DFT results

r²SCAN run on silicon vacancy (V_Si) near the interface of SiO2 with (001)-oriented Si0.5Ge0.5 coherently strained to silicon, 2.2 Å from interface 1 on the Si0.5Ge0.5 side, at a site with 2 Ge and 2 Si nearest neighbours (remark: one site in one model; one charge is only metastable; the same calculation in HSE06 missed its lab check) finished: defect transition level (-1/-2) above EV of Si0.5Ge0.5 = 0.50 eV